First-principles data

With r2SCAN, we obtain for a defect pair of a hydrogen interstitial defect and an arsenic monovacancy in GaAs (charge 0, atom: As with 4 Ga at 2.41 to 2.49 Å, 4.0 Å from the defect) (remark: the vacancy's electrons may be shared out unevenly) a Bader charge of As (ground state) of -0.66 e and a change in the Bader charge of As (from the perfect crystal) of 0.01 e.